Computed values

Calculations on Co in an interstitial position in zinc-blende SiGe (an ordered alloy, charge +1, spin 1, about Td symmetry, nucleus: Si with 4 Ge at 2.40 Å, 4.61 Å from the atom with the most spin, mean of 12 alike) with DD-PBE0 on HSE06 geometries yield a local spin population from Voronoi analysis of 0.010 electrons. Calculations on 5-atom iron cluster on the (100) surface of copper (most stable three-dimensional or standing geometry) with r2SCAN+rVV10 yield a shortest Fe-Fe internuclear distance in the cluster of 2.39 Å, a nearest-neighbour distance to surface Cu of 2.51 Å, a net Bader charge of the cluster of 0.82 e, a cluster-projected net spin moment, Hirshfeld scheme of 15.7 Bohr magnetons and a binding energy of the cluster to the surface, relative to the free cluster in the same frozen geometry (positive if bound) of 8.64 eV.